1. fluorinated (001)-oriented m-HfO2 slab with 7.6 bridge-bonded F atoms per nm², surface Hf atom (bonded to 4 O and 2 F, and to Cl of the adsorbate; 1.0 Å below the adsorbate-free surface's top heavy atom) beside intact adsorbed SiMe3Cl, at a coverage of 0.95/nm²: r²SCAN ΔSCF on r²SCAN+rVV10 geometries (remark: its lab check passed, but had no case like this; one of several forms of this termination; the surface is metastable, as it has a lower form; its calibration, in a metal, may not carry over; at best metastable, as a reacted form is lower; less sure for a transition metal in a compound) Hf 4f7/2 core ionization energy (relative to the vacuum level of the surface with no adsorbate, calibrated using one experimental peak) 22.68 eV